Calculated properties

1. pyrite-type SiN2: DFT-LDA frequency of the lowest Γ-point optical mode (negative values denote imaginary frequencies) 408.4 cm^-1, mean electronic dielectric constant ε∞ 5.462, mean long-wavelength refractive index 2.337, birefringence n∥ − n⊥ relative to the optic axis 0.000